Computed values

Ca3RuS6 (No. 167)
functional: AM05
remark: doubtful: it includes the strain energy of another functional's geometry
formation energy: -1.2 eV/atom

Ba3Ni2O5 (No. 65), on the lattice of Sr3Ni2O5
functional: BEEF-vdW
magnetic moment: 0.0 μB/atom